Simulation summary

single Mn adatom on free-standing pristine monolayer 1H-WSe$_{2}$ under 4% biaxial tensile strain, at the relaxed adatom position | r2SCAN+rVV10 (remark: this method missed its lab check) | perpendicular distance from the mid-plane of the sheet: 3.27 Å
one F atom on free-standing graphene with a 21.8° tilt boundary of pentagons and heptagons, at the transition state for passing through | r2SCAN+rVV10 (remark: bonds of the sheet break open) | perpendicular distance to the sheet mid-plane: 0.09 Å | net Bader charge of fluorine: -0.66 e | μ_F (PAW sphere): 0.00 Bohr magnetons | d$_{min}$(guest F–sheet C): 1.38 Å | largest atomic shift in the 2D host lattice: 1.15 Å | membrane deformation energy: 5.63 eV